First-principles data

According to r2SCAN+rVV10, UY₃K₄S₈ (R3̄m) has a S 3p orbital occupancy per atom of 4.9 and an occupied S 3p band center relative to the valence band maximum of -3.85 eV. At the r2SCAN+rVV10 level, AlAuLa₂Te₅ (Cmc2₁) shows a La 5d orbital occupancy per atom of 1.9, a La 4f orbital occupancy per atom of 0.2, an occupied La 4f band center relative to the valence band maximum of -1.64 eV, an Au 5d orbital occupancy per atom of 9.7, an occupied Au 5d band center relative to the valence band maximum of -4.53 eV and an Al 3p orbital occupancy per atom of 1.9.